Calculated properties

r2SCAN+rVV10 predicts that the (001) surface of HgZn2(SH)S2Cl (P21/m) (remark: about 1.1 eV less on a face of like energy) has a semilocal ionisation energy of 6.92 eV and a semilocal electron affinity of 5.01 eV.

r2SCAN meta-GGA gives the (0001) surface of La7IrO12 (R-3) (remark: may be polar) a surface energy of 1.01 J/m2.

r2SCAN meta-GGA gives CuTiTaO5 (Pnma, no. 62) a density of 5.40 g/cm³, an energy above competing phases of 70 meV/atom and a cohesive energy of 6.47 eV/atom.

r2SCAN+U+rVV10 predicts that Ni3(Se2O7)(SeO4)2 (Cmcm, no. 63) has a formation energy of -0.87 eV/atom.

DFT (PBEsol) gives LiSr3VO6 (R-3c, no. 167) a volume of 12.9 Å³/atom.

r2SCAN meta-GGA gives dhcp Al a formation energy of 0.02 eV/atom.

In experiments on SiC (α, hexagonal, P63mc), the hole mass is 1 m_e. r2SCAN, averaged at 300 K, over all directions predicts that SiC (Cmc21, no. 36) has a mean hole mass of 0.77 mₑ.

r2SCAN meta-GGA gives Y3InAs2Te2 (P63/mmc, no. 194) a net magnetic moment of 0.00 μB/atom.